DFT results

A surface Ir atom (bonded to O and 9 Ir, and to Zn of the adsorbate; 1.2 Å below the adsorbate-free surface's top heavy atom; one of 3 alike) beside reacted ZnMe2 (split into CH3Zn (on Ir) and CH3 (on Ir)) on (111) surface of iridium with 25% of its fcc hollows occupied by oxygen in a 2×2 superstructure (adsorbed at an areal density of 0.98/nm²) was studied in r²SCAN ΔSCF on r²SCAN+rVV10 geometries (remark: its lab check passed, but had no case like this; other products may be lower), where its Ir 4f7/2 core-level binding energy relative to EF (calibrated against one experimental peak) equals 60.64 eV, its Ir 4f7/2 binding energy shift relative to the substrate peak equals -0.17 eV, its Ir 4f7/2 BE shift from the substrate line (initial-state part only) equals -0.22 eV and its final-state relaxation term in BE(Ir 4f7/2) − BE(substrate Ir 4f7/2) equals 0.05 eV.